Computed values

Task: estimate the PBEsol result for rhombohedral Y2ScAlO6 (R-3).
Answer: V/N 11 A^3/atom

Task: estimate the PBE result for monoclinic CdZnO2 (Cm) (+1% strain applied along the [010] axis).
Answer: distance from oxygen to the furthest atom in its first coordination sphere 2.226 Å and average Poisson strain -0.366 %

Task: estimate the r2SCAN result for W2SSe3 (P3m1) (-1.5% uniaxial strain along [1-100], other dimensions held) (remark: doubtful).
Answer: me* 0.45 m0

Task: estimate the LDA result for Hf2ZrSe6 (P-3m1) (remark: doubtful: the gap is so narrow that the bands may be crossed or inverted).
Answer: theoretical smallest direct gap 0.905 eV

Q: What does PBE+D3(BJ) give for orthorhombic CdHgH2F2 (Cmmm)?
A: The formation energy from the elements is -0.7 eV per atom.

Task: estimate the LDA result for CuAu-ordered GaAlN2.
Answer: V/N 11 A^3/atom

Q: What does mBJ give for SnC3Si (R3m)?
A: The theoretical smallest direct gap is 0.525 eV.

Task: estimate the revPBE result for monoclinic NbTi3O8 (C2/m) (+1.5% (001) biaxial strain).
Answer: maximum local spin moment 0.066 Bohr magnetons

Q: What does SCAN give for trigonal Ge2Mo3C3Sn2 (P3m1)?
A: The theoretical VBM–CBM gap is 0.0 eV.

Q: What does PET-OMAD-S (machine-learned potential) give for InAl2Sb3 (P3m1) (+1.5% uniaxial strain along [1-100], other dimensions held)?
A: The frequency of the lowest Γ-point optical mode (negative values denote imaginary frequencies) is 37.91 cm⁻¹.

Task: estimate the MACE-MPA-0 (machine-learned potential) result for KMgScH6 (P-6m2) (remark: without LO-TO splitting).
Answer: highest Γ-point phonon frequency 1252 cm⁻¹

Q: What does PBE give for cubic Co2VSi (Fm-3m)?
A: The magnetization M is 0.7 μB/atom.